Ti<sub>2</sub>V<sub>2</sub>C<sub>3</sub> (titanium vanadium carbide) [R3m], -1% biaxial strain in the (0001) plane / MN15-L / density of states within about 0.2 eV of the Fermi level 0.397 states/eV per atom
Nb2MnFeIr2Al2 [P-4m2], +1.5% biaxial strain in the (001) plane, other dimensions held / HSE06 hybrid DFT / density of states within about 0.2 eV of the Fermi level 0.212 states/eV per atom / spin polarisation near the Fermi level 33.31 % / largest spin moment on one atom 2.321 μB
intermetallic FeCo<sub>4</sub>Pt [P6/mmm] / r2SCAN meta-GGA (remark: doubtful: the average over energy may be far from the value at the Fermi level itself, and can even change the other way) / density of states within about 0.2 eV of the Fermi level 0.713 states/eV per atom
TcCuF6 [R-3] / r2SCAN meta-GGA (remark: doubtful: the average over energy may be far from the value at the Fermi level itself, and can even change the other way) / density of states within about 0.2 eV of the Fermi level 1.492 states/eV per atom
Sn<sub>3</sub>Se<sub>4</sub>Te<sub>2</sub> [P-6m2] / r²SCAN+D3(BJ) (remark: doubtful) / density of states within about 0.2 eV of the Fermi level 0.414 states/eV per atom
Mn<sub>6</sub>Si<sub>3</sub>Ge [R3m], at 12 GPa / DFT (PBEsol) / density of states within about 0.2 eV of the Fermi level 0.952 states/eV per atom / spin polarisation near the Fermi level 55.84 % / largest spin moment on one atom 0.941 μB
intermetallic RhCuAl<sub>3</sub> [I4mm] / WC / density of states within about 0.2 eV of the Fermi level 0.388 states/eV per atom
PtCoGeSi [P4mm], on the lattice of PtTiGeSi / DFT-LDA (remark: doubtful) / density of states within about 0.2 eV of the Fermi level 0.685 states/eV per atom / spin polarisation near the Fermi level -23.79 %
intermetallic MgMnRu<sub>4</sub>Ga<sub>2</sub> [P4/mmm] / r²SCAN+rVV10 (remark: doubtful) / density of states within about 0.2 eV of the Fermi level 0.697 states/eV per atom / spin polarisation near the Fermi level 33.34 % / largest spin moment on one atom 3.113 μB
Ta2MoOs [Fm-3m] / r2SCAN meta-GGA / density of states within about 0.2 eV of the Fermi level 0.230 states/eV per atom / mean Fermi velocity 5.278 10⁵ m/s / shear modulus (Hill average) 143.5 GPa / Young's modulus (Hill average) 367.8 GPa / elastic constant C11 530.7 GPa / elastic constant C12 154.9 GPa
Sc2InS [R-3m], +3% uniaxial strain along [1-100] / DFT (PBEsol) / density of states within about 0.2 eV of the Fermi level 0.498 states/eV per atom / mean Fermi velocity 3.946 10⁵ m/s / energy relative to the unstrained cell 5.399 meV/atom / uniaxial stress, positive in tension 2.764 GPa
CeCu2Si2 [I4/mmm] / r2SCAN meta-GGA (remark: doubtful: the cells may be in different spin or electronic states, so their differences needn't come from the stated change) / density of states within about 0.2 eV of the Fermi level 1.041 states/eV per atom
Ca2PdZn2 [Immm] / r2SCAN meta-GGA / density of states within about 0.2 eV of the Fermi level 0.548 states/eV per atom
Hg<sub>2</sub>Pb<sub>3</sub>S<sub>4</sub>Te [R3m], at 6 GPa / TM / density of states within about 0.2 eV of the Fermi level 0.066 states/eV per atom
Hf<sub>4</sub>N (hafnium nitride) [Cmce], at 10 GPa / AM05 / density of states within about 0.2 eV of the Fermi level 0.592 states/eV per atom
intermetallic Mg<sub>5</sub>AgIn [P4/mmm] / HSEsol / density of states within about 0.2 eV of the Fermi level 0.278 states/eV per atom